DFT results

We ran DFT-r2SCAN on a neutral Ti vacancy in B19 TiAu in Pmma (Ti-rich) and found that its formation energy E_f is 2.06 eV.
When a neutral vacant Al site in Nb3AlC2 in P6_3/mmc (Al-rich limit) is calculated with DFT-r2SCAN, the formation energy E_f is 3.08 eV.